Computed values

[PBE0-D3(BJ)] gas-phase reaction Ga(thd)3 → Ga(thd)2 + thd, thd: 2,2,6,6-tetramethyl-3,5-heptanedionato: Ga-O distance to the leaving ligand in the reactant = 1.963 Å, total Wiberg-Mayer bond order to the leaving ligand = 0.86, Bader charge on the leaving ligand in the reactant = -0.71 e, electronic dissociation energy to unrelaxed fragments = 510 kJ/mol
[PBE0-D3(BJ)] gas-phase reaction GaCl2(OSiH3) → GaCl2 + OSiH3: Ga-O distance to the leaving ligand in the reactant = 1.747 Å, total Wiberg-Mayer bond order to the leaving ligand = 0.84, relaxed force constant of the bond that breaks = 409 N/m, Bader charge on the leaving ligand in the reactant = -0.63 e, electronic dissociation energy to unrelaxed fragments = 423 kJ/mol